H-terminated Ge(100)-(2×1) with one H per dimer atom, reaction Ge-H* + SiH3(NiPr2) → Ge-SiH3* + HNiPr2 (ligand exchange on a hydrogen-ended surface), lateral cell area of 1.28 nm²
functional: RPBE//r2SCAN+rVV10
remark: not checked against measurements
E_ads before reaction (negative = bound): 0.33 eV
ΔE_rxn from the separated reactants to the separated products: -0.25 eV
energy of reaction from isolated reactants to adsorbed products, before any product desorbs: 0.32 eV
E_des (product): -0.57 eV

amorphous Si₃₆N₂₂C₂₈H₅₄ (SiCN:H, [H] = 39 at.%), reaction Si-H + HF → Si-F + H2 of one molecule with one Si-H bond, at one 1.5 Å bond picked for a low product, with the attacked Si bonded to 1 H, 2 N and 1 C, and the leaving H to 1 Si
functional: PBE0-D3(BJ) on r2SCAN+rVV10 geometries
remark: not checked against measurements; the glass is a bond-switching model
relative energy ΔE of the reactant complex (free gas + empty glass = 0): -0.36 eV

dissociation of adsorbed HCl into adsorbed Cl and H on Rh(111) with 6.0 preadsorbed I atoms per nm², lateral cell area: 1.01 nm²
functional: rev-vdW-DF2
remark: this method missed its lab check on clean surfaces' barriers; any barrier to entering the layer is left out
E_TS − E(gas-phase reactant): -0.26 eV

gaseous PtI3, name: platinum triiodide
functional: B2GP-PLYP-D3(BJ)//ωB97X-D3(BJ)
remark: not checked against measurements; includes a large, rough spin-orbit shift; probably a little low, as the bonds to iodine come out too short
vertical electron detachment energy of the anion: 3.76 eV